Simulation summary

Q: What does r2SCAN meta-GGA give for VO [C2/m]?
A: The formation enthalpy is -2.2 eV per atom.
Measurements on VO (face-centred cubic, Fm-3m) find a formation enthalpy of -431.8 kJ/mol, or -2.238 eV/atom (298 K).

Q: What does r2SCAN+rVV10 give for arsenic pentoxide [#14]?
A: The formation enthalpy is -1.2 eV per atom.
In experiments on As2O5 (P212121), the formation enthalpy is -924.9 kJ/mol.

Q: What does r2SCAN meta-GGA give for AcAl2 [#74]?
A: The formation enthalpy is -0.4 eV per atom.

Q: What does r2SCAN+rVV10 give for Ca20PbHgSn6As6Se18 [#157]?
A: The formation enthalpy is -1.7 eV per atom.

Q: What does r2SCAN meta-GGA give for Ti5Rh8Ga3 [#8]?
A: The formation enthalpy is -0.9 eV per atom.

Task: estimate the r2SCAN meta-GGA result for CsDyCdSe3 [#63].
Answer: formation enthalpy -1.6 eV per atom

Q: What does GGA-PBEsol give for BaNi2Pt6HgSi8 [#1]?
A: The formation enthalpy is -0.7 eV per atom.

Task: estimate the r2SCAN+rVV10 result for MgCd2BeTe4 [#82].
Answer: formation enthalpy -0.6 eV per atom